Calculated properties

ZnSnCl6 in #149
functional: MACE-MPA-0 (machine-learned potential)
arithmetic mean of the Voigt and Reuss shear moduli: 11.90 GPa
modulus of elasticity (Hill average): 31.58 GPa
second-order elastic constant C11: 48.71 GPa
second-order elastic constant C12: 22.04 GPa
second-order elastic constant C13: 17.26 GPa
second-order elastic constant C33: 63.53 GPa

LaHgGa in #194
functional: PET-OMat-S (machine-learned potential)
arithmetic mean of the Voigt and Reuss shear moduli: 29.72 GPa
modulus of elasticity (Hill average): 75.59 GPa
second-order elastic constant C11: 113.3 GPa
second-order elastic constant C12: 37.55 GPa
second-order elastic constant C13: 41.17 GPa
second-order elastic constant C33: 57.27 GPa

TiCu2Ga in #225
functional: PET-OMat-S (machine-learned potential)
arithmetic mean of the Voigt and Reuss shear moduli: 42.70 GPa
modulus of elasticity (Hill average): 115.6 GPa
second-order elastic constant C11: 150.9 GPa
second-order elastic constant C12: 121.6 GPa
second-order elastic constant C44: 84.12 GPa
VRH Poisson's ratio: 0.353

CoAl5 in #123
functional: PET-OMat-S (machine-learned potential)
arithmetic mean of the Voigt and Reuss shear moduli: 30.83 GPa
modulus of elasticity (Hill average): 83.33 GPa
second-order elastic constant C11: 170.2 GPa
second-order elastic constant C12: 67.22 GPa
second-order elastic constant C13: 62.37 GPa
second-order elastic constant C33: 126.7 GPa